Calculated properties

[HSE03] BaLaO (P4/nmm), C substituting for O, 1 in 8: density of states within about 0.4 eV of the Fermi energy = 0.896 states/eV per atom
[DFT (PBEsol)] tI32-BaGe₃, neutral C interstitial defect, 32-atom cell: density of states within about 0.4 eV of the Fermi energy = 0.383 states/eV per atom
[BEEF-vdW] ScAl₂Te₄ (Imma): density of states within about 0.4 eV of the Fermi energy = 0.403 states/eV per atom
[v2-sregTM] Y₅Zr₃N₈ (R-3m), neutral Y vacancy (site 1 of 3), 32-atom cell: density of states within about 0.4 eV of the Fermi energy = 0.138 states/eV per atom
[DFT (PBEsol)] Hf₃Zr₂C₂N₃ (C2/m): density of states within about 0.4 eV of the Fermi energy = 0.224 states/eV per atom
[r2SCAN meta-GGA] MgAu₈Ga₂ (P-1), neutral Ga self-interstitial, 33-atom cell: density of states within about 0.4 eV of the Fermi energy = 0.266 states/eV per atom
[DFT (PBEsol)] Sr₃BiO₆ (R-3): density of states within about 0.4 eV of the Fermi energy = 1.069 states/eV per atom
[rMS-RPBEl] Mg₄Pd₃In (P4/mmm), neutral In vacancy, 32-atom cell: density of states within about 0.4 eV of the Fermi energy = 0.340 states/eV per atom
[DFT (PBEsol)] Ca₃In₁₂Sn (P4/mmm), Hg substituting for In (site 1 of 5), 1 in 24: density of states within about 0.4 eV of the Fermi energy = 0.473 states/eV per atom
[HSE06 hybrid DFT] HfPd2Au (P4/mmm), neutral Hf-on-Au antisite, 32-atom cell: density of states within about 0.4 eV of the Fermi energy = 0.327 states/eV per atom
[r2SCAN meta-GGA] Co₂NiB (C2), Cu substituting for Ni, 1 in 8: density of states within about 0.4 eV of the Fermi energy = 0.686 states/eV per atom, electron spin polarization in an energy window around E_F = -49.81 %, M_tot per cell = 26.18 Bohr magnetons, largest atomic spin magnetic moment = 1.818 Bohr magnetons
[r2SCAN meta-GGA] Ti₂Ta₂GeSi (P4mm), neutral Ge vacancy, 24-atom cell: density of states within about 0.4 eV of the Fermi energy = 0.722 states/eV per atom